DFT results

| Compound | Space group | Case | Theory | Result |
|---|---|---|---|---|
| Zr₃Sc₃Ru₂Pd₄ | I4/mmm, tetragonal | - | HISS | theoretical bandgap energy 0.00 eV |
| Mg₃Zn₂O₅ | Immm, orthorhombic | pressurized to 6 GPa | GGA-PBEsol | lowest q = 0 optical phonon frequency ν_opt (minus sign if imaginary) 135.3 1/cm; mean phonon thermal conductivity κ_ph at a temperature of 300 K 16.31 W/(m K); mean κ_lat of the monoisotopic crystal at T = 300 K 16.69 W/(m K) |